compound	space group	system	functional	calculated band gap [eV]	expt.
Rb2CaSe2O8	R-3m	-2.25% biaxial strain in the (0001) plane	HSE06	6.07	-
BeAg2GeSe4	C2	-	HSE12s	1.84	-
Ti2Cd	P6_3/mmc	-	HSE06	0.00	-
CoIrAl	F-43m	spins parallel	WC	0.00	-
ScO2	C2/m	-	vdW-DF2	3.19	-
C5H5F3Zr	P2_1/m	at 1.5 GPa	HSE06+D3	5.59	-
PN2Cl5	P1	-	HSE06+D3	4.45	-
Cu4Zn3	I4/mmm	-	r²SCAN-L	0.00	-
Ni5Si	C2/m	-	WC	0.00	-
Zr2AuAl	I4/mmm	-	SCAN+rVV10	0.00	-
4H-Ag	P6_3/mmc	+3% shear strain between [1-100] and [11-20]	PBEsol	0.00	unstrained Ag (phase not stated): band gap = 0 eV (a metal, no gap)
C16H8N2	P-1	-	r²SCANh	2.15	-
BaSrLaTaO6	Cm	+3% uniaxial strain along [001]	LDA	3.54	-
BaHfAsPO8	Cm	+2.4% biaxial strain in the (100) plane	AM05	4.34	-
Sr2IrPtGa4	Amm2	+1.5% biaxial strain in the (001) plane	optB88-vdW	0.00	-
HgCN2	P2_1/c	-	HSE06	3.03	-